| crystal | symmetry | method | sizes of spin moments (with spin-orbit coupling, Np) [μB] | net spin moment (with spin-orbit coupling) [μB per formula unit] |
|---|---|---|---|---|
| rhombohedral Np<sub>3</sub>CeCs<sub>2</sub>O<sub>12</sub> | R-3m | r²SCAN+U | 0.95 | 0.95 |